| formula | case | method | remark | result |
|---|---|---|---|---|
| aqueous Ge-O scission with HF as the etching species (Ge(OH)₃-OSiH₃ cluster for SiGe oxide) | 3 further explicit waters, etchant at 1 mol/L, associative path | PBE0-D3(BJ)/SMD//B3LYP-D4 | this method missed its lab check | free energy of the pre-reaction complex with respect to the isolated reactants at 25 °C 18.1 kJ mol⁻¹; free energy of activation from the separated reactants to the first transition state at 25 °C (Ge–F bond formation with 2 hydrogen transfers) 34.8 kJ mol⁻¹; free-energy difference at 25 °C (first intermediate, an adduct, minus separated reactants) 20.5 kJ mol⁻¹; Gibbs free energy of the second intermediate (adduct) relative to the separated reactants at 25 °C 25.3 kJ mol⁻¹; Gibbs free energy change from the isolated reactants to transition state 3 (germanium–oxygen bond scission) at 25 °C 29.8 kJ mol⁻¹; ΔGPC relative to isolated reactants (T = 25 °C) 19.3 kJ mol⁻¹ |
| the aqueous cleavage of the Ga-As bond of Ga(OH)2(H2O)-AsH2 (a cluster model of GaAs) by acetic acid | 3 further explicit waters, etchant at 1 mol/L, a path on which the metal first binds the new group | r2SCAN-D4/SMD//B3LYP-D4 | this method missed its lab check; includes the metal's uptake of water; the metal may hold too few waters | free energy of the pre-reaction complex with respect to the isolated reactants at 25 °C -18.9 kJ mol⁻¹; Gibbs energy of the first transition state relative to the separated reactants (3 H transfers, 25 °C) 63.7 kJ/mol; Gibbs energy of the first intermediate relative to the separated reactants (with the bond whole and no new group other than water on the metal, 25 °C) 19.6 kJ/mol; free energy of the second transition state (Ga–O bond formation and hydrogen transfer) with respect to the isolated reactants at 25 °C 18.6 kJ mol⁻¹; free energy of intermediate 2, with the bond unbroken and a new non-aqua ligand on the metal centre, relative to the isolated reactants at 25 °C 1.0 kJ mol⁻¹; ΔGPC relative to isolated reactants (T = 25 °C) -8.7 kJ mol⁻¹ |
| aqueous cleavage of the Si-O bond of Si(OH)-O at a bridgehead of the cage Si(OSiH2O)3SiH (a cluster model of SiO2) by H3PO4 | 3 further explicit waters, etchant at 1 mol/L, associative path | LC-ωPBE-D3(BJ)/SMD//B3LYP-D4 | this method missed its lab check | free energy of the pre-reaction complex with respect to the isolated reactants at 25 °C 17.7 kJ mol⁻¹; Gibbs free energy of the first transition state (Si-O bond formation) relative to the separated reactants at 25 °C 61.4 kJ mol⁻¹; free energy of the adduct intermediate relative to the isolated reactants at 25 °C 50.8 kJ mol⁻¹; ΔG(TS2, Si–O cleavage + H transfer) vs. separated reactants at 25 °C 66.5 kJ mol⁻¹; ΔGPC relative to isolated reactants (T = 25 °C) 19.8 kJ mol⁻¹ |
| reaction of the In₂O₃ model cluster In(OH)₂(H₂O)-OIn(OH)₂(H₂O) with HF₂⁻ and NH₄⁺ in water that breaks the In–O bond | 3 further explicit waters, etchant at 1 mol/L, its parts already together, a path on which the metal first binds the new group | PBE0-D3(BJ)/SMD//B3LYP-D4 | this method missed its lab check; includes the metal's uptake of water; the metal may hold too few waters; forms with a further bridge, which can be much lower, were left out | free energy of the pre-reaction complex with respect to the isolated reactants at 25 °C -53.4 kJ mol⁻¹; Gibbs free energy of the first transition state (In-F bond formation) relative to the separated reactants at 25 °C -43.6 kJ mol⁻¹; free energy at 25 °C of the intermediate with the bond unbroken and a new non-aqua ligand on the metal centre, relative to the isolated reactants -63.3 kJ mol⁻¹; ΔGPC relative to isolated reactants (T = 25 °C) -30.9 kJ mol⁻¹ |
| breaking of the Al-O bond by HF(aq) in aluminum silicate modeled as the cluster Al(OH)₂(H₂O)-OSi(OH)₃ | 3 further explicit waters, etchant at 1 mol/L, a path on which the metal first binds the new group | LC-ωPBE-D3(BJ)/SMD//B3LYP-D4 | this method missed its lab check; includes the metal's uptake of water; the metal may hold too few waters; forms with a further bridge, which can be much lower, were left out | free energy of the pre-reaction complex with respect to the isolated reactants at 25 °C -10.8 kJ mol⁻¹; ΔG‡(TS1) vs. separated reactants (Al–F formation + H transfer, 25 °C) 16.5 kJ mol⁻¹; G(first intermediate) − G(separated reactants) at 25 °C (intermediate with the bond intact and a new non-water group on the metal) -43.9 kJ mol⁻¹; Gibbs free energy change from the isolated reactants to the second transition state (hydrogen transfer) at 25 °C -11.7 kJ mol⁻¹; free energy of intermediate 2, with the bond unbroken and a new non-aqua ligand on the metal centre, relative to the isolated reactants at 25 °C -21.3 kJ mol⁻¹; Gibbs free energy change from the isolated reactants to transition state 3 (aluminum–oxygen bond scission) at 25 °C 0.1 kJ mol⁻¹ |
| H₃PO₄-induced splitting of Ge(OH)₃-OGeH₃ (GeO₂ model cluster) at its Ge–O bond under aqueous conditions | 3 further explicit waters, etchant at 1 mol/L, associative path | LC-ωPBE-D3(BJ)/SMD//B3LYP-D4 | this method missed its lab check | free energy of the pre-reaction complex with respect to the isolated reactants at 25 °C 18.2 kJ mol⁻¹; Gibbs free energy of the first transition state (Ge-O bond formation) relative to the separated reactants at 25 °C 31.6 kJ mol⁻¹; free-energy difference at 25 °C (first intermediate, an adduct, minus separated reactants) 23.2 kJ mol⁻¹; Gibbs free energy change from the isolated reactants to the second transition state (hydrogen transfer) at 25 °C 25.5 kJ mol⁻¹; Gibbs free energy of the second intermediate (adduct) relative to the separated reactants at 25 °C 29.2 kJ mol⁻¹; Gibbs free energy change from the isolated reactants to transition state 3 (germanium–oxygen bond scission) at 25 °C 39.8 kJ mol⁻¹ |
| reaction Si(SiH₃)(OH)₂-SiH₃ + OH⁻ (Si-Si cleavage, aqueous, Si cluster model) | 3 further explicit waters, etchant at 1 mol/L, associative path | DLPNO-CCSD(T)/CBS//B3LYP-D4 plus ωB97M-V/SMD solvation | this method missed its lab check | free energy of the pre-reaction complex with respect to the isolated reactants at 25 °C -11.1 kJ mol⁻¹; Gibbs free energy of the first transition state (Si-O bond formation) relative to the separated reactants at 25 °C 40.2 kJ mol⁻¹; free-energy difference at 25 °C (first intermediate, an adduct, minus separated reactants) 12.1 kJ mol⁻¹; ΔG_TS2 (Si-Si breaking, T = 25 °C, relative to the free reactants) 14.1 kJ mol⁻¹; Gibbs free energy of the second intermediate (bond cleaved, new group on the central atom) relative to the separated reactants at 25 °C -20.7 kJ mol⁻¹; G(TS3, H transfer) − G(isolated reactants) at 25 °C -9.1 kJ mol⁻¹ |
| the aqueous cleavage of the Si-O bond of Si(CH3)(OH)2-OSi(OH)3 (a cluster model of a low-k organosilicate) by H3PO4 | 3 further explicit waters, etchant at 1 mol/L, associative path | r2SCAN-D4/SMD//B3LYP-D4 | this method missed its lab check | free energy of the pre-reaction complex with respect to the isolated reactants at 25 °C 2.9 kJ mol⁻¹; free energy of the adduct intermediate relative to the isolated reactants at 25 °C 66.8 kJ mol⁻¹; ΔG(TS2, Si–O cleavage + H transfer) vs. separated reactants at 25 °C 75.1 kJ mol⁻¹; ΔGPC relative to isolated reactants (T = 25 °C) 8.7 kJ mol⁻¹ |